r²SCAN predicts that Li3TeF in Pm-3m has a mass density of 3.76 g/cm3, an energy above the lowest-energy combination of other phases of 76 meV/atom and a cohesive energy of 3.49 eV atom⁻¹. When Pt2Si (P-62m) is measured, the density is 16.271 g/cm³ (β, Fe2P type, X-ray density). r²SCAN gives beta-diplatinum silicide a mass density of 15.90 g/cm3, a cohesive energy of 5.99 eV atom⁻¹ and a DOS(EF) of 0.182 per eV per atom. r²SCAN predicts that BaCu9Al4 in I4/mcm has a mass density of 6.50 g/cm3, an energy above the lowest-energy combination of other phases of 38 meV/atom, a cohesive energy of 3.87 eV atom⁻¹ and a DOS(EF) of 0.50 per eV per atom. r²SCAN gives Li4Mo3S5 in P-1 a mass density of 4.09 g/cm3, an energy above the lowest-energy combination of other phases of 46 meV/atom and a cohesive energy of 4.31 eV atom⁻¹. r²SCAN+rVV10 gives CaSnAs2 in R-3m a mass density of 5.29 g/cm3, an energy above the lowest-energy combination of other phases of 129 meV/atom, a cohesive energy of 3.55 eV atom⁻¹ and a DOS(EF) of 0.21 per eV per atom. r²SCAN+rVV10 gives Tl2MgTe2 in Ibam a mass density of 6.65 g/cm3, an energy above the lowest-energy combination of other phases of 49 meV/atom and a cohesive energy of 2.87 eV atom⁻¹. Measurements on CdS (hexagonal, P63mc) find a density of 4.82 g/cm³ (298 K). GGA-PBEsol gives rock-salt cadmium(II) sulfide a mass density of 6.10 g/cm3 and an energy above the lowest-energy combination of other phases of 84 meV/atom. r²SCAN+rVV10 gives tungsten dioxydifluoride in Cmcm a mass density of 6.78 g/cm3 and a cohesive energy of 5.81 eV atom⁻¹. r²SCAN gives MoRe4C3 in P-6m2 a mass density of 16.22 g/cm3, an energy above the lowest-energy combination of other phases of 3 meV/atom, a cohesive energy of 7.43 eV atom⁻¹ and a DOS(EF) of 0.23 per eV per atom. Experiment gives SrSiO3 (monoclinic, C2/c) a density of 3.65 g/cm³. r²SCAN gives δ′-strontium metasilicate a mass density of 3.98 g/cm3, an energy above the lowest-energy combination of other phases of 26 meV/atom and a cohesive energy of 6.24 eV atom⁻¹. As measured, CuInSe2 (I-42d) has a density of 5.77 g/cm³ (chalcopyrite) and a cohesive energy of 3.239 eV per atom (mass spectrometry). r²SCAN+rVV10 gives chalcopyrite copper indium selenide a mass density of 5.77 g/cm3, a cohesive energy of 3.58 eV atom⁻¹ and a DOS(EF) of 0.002 per eV per atom. r²SCAN gives Cs2Hf4Sb4ON in P4/mmm a mass density of 7.27 g/cm3, an energy above the lowest-energy combination of other phases of 7 meV/atom, a cohesive energy of 4.94 eV atom⁻¹ and a DOS(EF) of 0.15 per eV per atom. r²SCAN gives Dy2CuGa2O7 in Pnnm a mass density of 7.22 g/cm3 and an energy above the lowest-energy combination of other phases of 67 meV/atom. r²SCAN+D4 predicts that bismuth oxytelluride in I4/mmm has a mass density of 9.54 g/cm3 and an energy above the lowest-energy combination of other phases of -20 meV/atom. r²SCAN+rVV10 gives wurtzite-derived zinc antimony nitride a mass density of 6.37 g/cm3, an energy above the lowest-energy combination of other phases of 30 meV/atom and a cohesive energy of 3.45 eV atom⁻¹. r²SCAN gives InGaP2 in P-42c (NSP calculation) a mass density of 4.47 g/cm3 and a cohesive energy of 3.43 eV atom⁻¹. As measured, Mn2GeO4 (Pbam) has a density of 5.68 g/cm³ (δ, Sr2PbO4 type, X-ray density). r²SCAN+U gives Sr2PbO4-type manganese(II) orthogermanate a mass density of 5.66 g/cm3 and an energy above the lowest-energy combination of other phases of 17 meV/atom. r²SCAN predicts that RbLiMg2Al2V4Si16O48 in P-1 has a mass density of 2.79 g/cm3, an energy above the lowest-energy combination of other phases of 31 meV/atom and a cohesive energy of 6.19 eV atom⁻¹. In the lab, RuB2 (Pmmn) shows a density of 7.567 g/cm³ (X-ray). r²SCAN gives ruthenium diboride in R-3m a mass density of 7.64 g/cm3, an energy above the lowest-energy combination of other phases of 87 meV/atom, a cohesive energy of 6.45 eV atom⁻¹ and a DOS(EF) of 0.51 per eV per atom. r²SCAN+rVV10 gives Pb3CdI8 in P3m1 a mass density of 5.75 g/cm3, an energy above the lowest-energy combination of other phases of 50 meV/atom and a cohesive energy of 2.53 eV atom⁻¹. r²SCAN predicts that KHf3N4 in P6_3mc (NSP calculation) has a mass density of 9.78 g/cm3, a cohesive energy of 6.48 eV atom⁻¹ and a DOS(EF) of 0.161 per eV per atom. r²SCAN+rVV10 predicts that MgP4O11 in P-1 has a mass density of 2.62 g/cm3, an energy above the lowest-energy combination of other phases of 11 meV/atom and a cohesive energy of 5.38 eV atom⁻¹. r²SCAN predicts that Zn3Rh2SnO8 in C2/m has a mass density of 6.82 g/cm3 and a cohesive energy of 4.38 eV atom⁻¹. r²SCAN+rVV10 predicts that hafnium oxysulfide in P4/nmm has a mass density of 9.37 g/cm3, an energy above the lowest-energy combination of other phases of 33 meV/atom and a cohesive energy of 7.03 eV atom⁻¹. In experiments on PbBi2S4 (Pnma), the density is 7.04 g/cm³ (galenobismutite). r²SCAN+rVV10 predicts that galenobismutite (PbBi2S4) has a mass density of 7.17 g/cm3, an energy above the lowest-energy combination of other phases of -4 meV/atom and a cohesive energy of 3.43 eV atom⁻¹. r²SCAN+rVV10 gives Al7As4PS3 in Pmc21 a mass density of 3.04 g/cm3, an energy above the lowest-energy combination of other phases of 25 meV/atom and a cohesive energy of 4.23 eV atom⁻¹. r²SCAN gives α-V3S a mass density of 6.15 g/cm3, an energy above the lowest-energy combination of other phases of 43 meV/atom, a cohesive energy of 4.86 eV atom⁻¹ and a DOS(EF) of 0.76 per eV per atom. r²SCAN+U predicts that NaMg5Cr4Si5O20(AsO4) in I-4c2 has a mass density of 3.94 g/cm3 and an energy above the lowest-energy combination of other phases of 53 meV/atom. r²SCAN gives TaVAuC in P-3m1 a mass density of 13.35 g/cm3, an energy above the lowest-energy combination of other phases of 85 meV/atom, a cohesive energy of 6.33 eV atom⁻¹ and a DOS(EF) of 0.71 per eV per atom. r²SCAN+U gives NiTi(PO4)2 in Pnnm a mass density of 3.80 g/cm3 and an energy above the lowest-energy combination of other phases of 37 meV/atom. In experiments on In2Te (phase not stated), the density is 6.47 g/cm³. r²SCAN+rVV10 predicts that In2Te in P-3m1 has a mass density of 6.56 g/cm3, an energy above the lowest-energy combination of other phases of 24 meV/atom, a cohesive energy of 2.87 eV atom⁻¹ and a DOS(EF) of 0.32 per eV per atom. r²SCAN+rVV10 predicts that InGa2O4F in R-3m has a mass density of 6.09 g/cm3, an energy above the lowest-energy combination of other phases of 56 meV/atom and a cohesive energy of 4.79 eV atom⁻¹.